crystal, symmetry, system, theory, electron work function [eV]
W-Al compound WAl, No. 227, "(001) slab, 10.9 Å thick", r²SCAN+rVV10, 4.13